Calculated properties

Within r²SCAN, a neutral Sr vacancy (site 1 of 2) in Sr3ScIn12 in P4/mmm (32-atom cell, from the pure elements) is found to have a formation energy of 2.05 eV.

Within PBEsol, Co2RbSe2 in No. 139 is found to have a transverse speed of sound in a polycrystal of 2.233 km/s and an elastic Debye temperature of 272.7 K.